Simulation summary

ordered Zn2Ta0.5Nb0.5N3 (C2); PET-OMat-S (machine-learned potential); Voigt–Reuss–Hill shear modulus 51.24 GPa; VRH-averaged elastic modulus E 137.7 GPa; isotropic Poisson ratio (VRH) 0.343; polycrystalline P-wave velocity 5.662 km/s; transverse wave speed cT in a polycrystalline solid 2.767 km/s; Debye temperature (elastic) 395.5 K